First-principles data

PET-OMAD-S (machine-learned potential) gives Si4C3Ge (Cm) (-1% uniaxial strain along [001]) a total energy per atom referenced to zero strain of 1.184 meV atom⁻¹ and a uniaxial tensile stress (negative in compression) of -3.142 GPa.
GGA-PBE predicts that ordered Hf<sub>0.25</sub>Ti<sub>0.75</sub>O<sub>2</sub> (P2/m) (+1.2% biaxial strain in the (001) plane) has a total energy per atom referenced to zero strain of 2.996 meV atom⁻¹ and an avg. in-plane stress (+ = tension) of 3.720 GPa.
SevenNet-l3i5 (machine-learned potential) gives AgNa<sub>3</sub>S<sub>2</sub> (Ibam) (+0.5% biaxial strain in the (001) plane) a total energy per atom referenced to zero strain of 0.167 meV atom⁻¹ and an avg. in-plane stress (+ = tension) of 0.225 GPa.
PET-OMAD-S (machine-learned potential) gives GeTi<sub>3</sub>O<sub>8</sub> (R3m) (+3.6% biaxial strain in the (0001) plane, other dimensions held) a total energy per atom referenced to zero strain of 37.17 meV atom⁻¹ and an avg. in-plane stress (+ = tension) of 6.634 GPa.